First-principles data

Bi4Ca4Cs2KRb (I4mm)
functional: DFT (LDA)
energy of mixing from CsRbCa2Bi2 and CsKCa2Bi2 in the P4mm structure: 0.092 meV/atom
shear modulus (Hill average): 8.95 GPa
Young's modulus (Hill average): 23.29 GPa
highest zone-centre vibration of the computed cell: 221.4 cm⁻¹
Poisson's ratio (Hill average): 0.302
longitudinal speed of sound in a polycrystal: 2.582 km/s